compound	symmetry	case	theory	remark	result	experiment
ZrNi8	I4/mmm	-	r2SCAN	-	cell volume per atom 12 A^3/atom	-
ScHfMo4	F-43m, no. 216	neutral Hf-on-Sc antisite defect, 24-atom supercell	r2SCAN-L	-	density of states N(E) averaged over approximately EF ± 0.4 eV 0.761 states/eV per atom	-
MoRu4Al3	I4/mmm, no. 139	(100) face, film 8.5 angstroms in thickness	PBEsol	-	density of states N(E) averaged over approximately EF ± 0.2 eV 0.736 states/eV per atom	-
Ga4BAs5	I-4, no. 82	Bi-on-As substitution (next to 4 Ga), 1/15 substitution	HSE06	-	theoretical width of the largest electronic gap close to EF 1.572 eV; theoretical energy gap between occupied and unoccupied states 1.572 eV	-
CrRu3	Pmmn, no. 59	(100) face, film 8.4 angstroms in thickness	r2SCAN	-	surface formation energy 2.6 J/m^2	-
Sc2Cr2CSi2	C2/m	(010) surface, 8.6 Å film	HISS	-	workfunction 3.9 eV	-
VPd2NiGe2	P-4m2	(001) surface, 6.6 Å film	r2SCAN	-	density of states N(E) averaged over approximately EF ± 0.2 eV 0.423 states/eV per atom; spin polarisation in the vicinity of the Fermi level 4.63 %; maximum atom-resolved spin moment 1.693 μB	-
SrSnO3	Imma	V substituting for Sn, 1 in 6	DD-RSH-CAM	doubtful	theoretical width of the largest electronic gap close to EF 5.511 eV	undoped SrSnO3 (perovskite, Pnma): optical gap = 4.06 eV